optB88-vdW//rev-vdW-DF2 predicts that Mo((CH3)3CN)2Cl2 adsorbed on Mo(110) precovered with 24.0 B per nm² (1.75 nm² cell) (remark: the same calculation in rev-vdW-DF2 missed its lab check on clean surfaces; an adsorbed state may be short-lived; it may split as it lands; the search may have missed a lower arrangement of the layer; the clean surface was searched harder than the layer) has a change in adsorption energy from the clean surface (positive if weaker) of 2.14 eV.